First-principles data

| compound | space group | method | E_f [eV atom⁻¹] |
|---|---|---|---|
| Sc2PbTe4 | R-3m, rhombohedral | HSE06+D3 | -1.09 |
| AgBaLiGeS4 | P-421m, tetragonal | r2SCAN+rVV10 | -1.20 |
| Ga12SbAs2P9 | Cm, monoclinic | r2SCAN+rVV10 | -0.44 |
| Ir3SrTe6 | P-31m, trigonal | DFT-r2SCAN | -0.56 |
| Be3Hf2Na | R-3m, rhombohedral | DFT-r2SCAN | 0.02 |
| BaCu | P63/mmc | rev-vdW-DF2 | -0.10 |
| Zr6MgO12 | R-3, rhombohedral | DFT-r2SCAN | -3.51 |
| Y2CI2 | P-3c1 | r2SCAN+rVV10 | -1.20 |
| ThAl2SrO6 | Cmcm, orthorhombic | PBE0 | -3.40 |
| ZnBeO2 | Pmc21 | DFT-r2SCAN | -2.24 |
| Be2CdMgS4 | I-4, tetragonal | DFT-r2SCAN | -1.18 |
| Sr5N3 | C2/m | r2SCAN+rVV10 | -0.68 |